When an inhibitor layer of dichlorodimethylsilane (bound by SiMe2Cl2 → SiC2H6Cl* + Cl*) on bare TiN(100) (1.78 nm² cell, 0.6 molecules per nm²) is calculated with r2SCAN+rVV10 (remark: its electronic state is in doubt), the mean surface-adsorbate Si-N bond length is 1.72 Å, the mean surface-adsorbate Cl-Ti bond length is 2.69 Å, the average total Bader charge of the largest chemisorbed fragment of a molecule is 0.73 e and the shift in the slab cell's dipole moment on inhibitor coverage, relative to the uninhibited surface (positive end towards vacuum counted as positive) is -0.46 e Å.
We ran BEEF-vdW on rev-vdW-DF2 geometries on an ordered monolayer of the phosphonic acid C6H7O3P (R-PO(OH)2 → RPO3H* + H*, R = phenyl, H* on a surface anion) on bare (001)-oriented monoclinic HfO2 surface (3.79 molecules per nm², 2 per cell) (remark: not checked against measurements; includes a rearrangement of the surface) and found that its per-molecule reaction energy ΔEr (from the uncoated surface and gaseous reactant, ΔEr < 0 favorable) is -2.73 eV.
When Ir deposition on an Ir(111) substrate by thermal ALD with sequential exposures to Ir(C5H7O2)(CO)2 and H2O2 (doses: 10 Pa for 2 s then 100 Pa for 10 s, with 5 s purges, acac: acetylacetonate) is calculated with a mean-field microkinetic model on RPBE//rev-vdW-DF2 (worse than guessing on published processes) (remark: this model missed its lab check; the model has no sink for the precursor's carbon, so any that stays limits growth; etching, with solid C favoured; that may be false, as this functional puts deposition too far uphill; not yet steady; etching may be this functional's error), the net growth per cycle of iridium at a deposition temperature of 100 °C is -0.35 atoms/nm².
When wurtzite-structure GaN with 18.8% cation-site occupancy by germanium and 6.25% charge-compensating metal-site vacancies (stress-free, one quasi-random Ga36Ge9N48 cell, uniform polarization reversal through the layered hexagonal structure) is calculated with r2SCAN+rVV10 (remark: not checked against measurements), the polarisation switching barrier is 397.2 meV per formula unit, the ΔE(reversed − initial), same dopant site occupancy is 7.9 meV per formula unit and the spontaneous polarization Ps (half the switched charge along c) is 135.6 μC/cm².